Simulation summary

Ge (space group Fd3̄m), 1/2[11̄0](111) slip, in the shuffle set, with 2×10²⁰ free electrons per cm³ by HSE06 on r2SCAN geometries (remark: not checked against measurements; the cell has little or no gap) -> unstable stacking fault energy (relaxed only along the normal) 1518 mJ/m²
Ag (space group Fm3̄m), 1/6[112̄](111) slip, under 2% tensile biaxial strain in the plane by r2SCAN meta-GGA (remark: not checked against measurements) -> unstable stacking fault energy (relaxed only along the normal) 118 mJ/m², fraction of the slip at the energy's maximum (relaxed only along the normal) 0.52, greatest restoring stress (relaxed only along the normal) 2.12 GPa, fault energy after the whole slip (relaxed only along the normal) 19.2 mJ/m²